DFT results

Within r²SCAN, SnCo₂Sc₃ (#115) is found to have an energy of formation of -0.10 eV/atom.
Li₈Sb₂O₁₀ (#7) was studied in r²SCAN, where its energy of formation equals -1.91 eV/atom.